Computed values

crystal, space group, functional, Im ε_inter at ħω = 0.5 eV, Im ε_inter at ħω = 0.75 eV, Im ε_inter at ħω = 1 eV, Im ε_inter at ħω = 1.25 eV, Im ε_inter at ħω = 1.5 eV, Im ε_inter at ħω = 2 eV
Mg5Pt2, Ibam, r2SCAN, 76, 35, 27, 20, 22, 11